| Crystal | System | Functional | Remark | Ga 1s BE shift (initial state only) vs. mean Ga BE of the defect-free film [eV] | Ga 1s binding energy shift in the initial-state approximation, relative to the same atom without the defect [eV] |
|---|---|---|---|---|---|
| amorphous Ga2O3 | Ga atom (bonded to 4 O; 3.48 Å from the defect) at an O vacancy (charge 0; the missing O was bonded to 3 Ga; nearest metals Ga at 1.6 Å, Ga at 1.7 Å, Ga at 1.8 Å, Ga at 3.2 Å and Ga at 3.4 Å) | r²SCAN | not checked against measurements; a learned potential made the glass; with the core hole its sign may differ | -0.18 | -0.03 |
| amorphous oxide of Ga and Zn in the atomic ratio 5:1 | Ga atom (bonded to 5 O; 3.85 Å from the defect) at an O vacancy (charge 0; the missing O was bonded to 3 Ga; nearest metals Ga at 1.5 Å, Ga at 1.6 Å, Ga at 2.2 Å, Ga at 3.1 Å and Zn at 3.5 Å) | r²SCAN | not checked against measurements; a learned potential made the glass; with the core hole its sign may differ | -0.37 | -0.14 |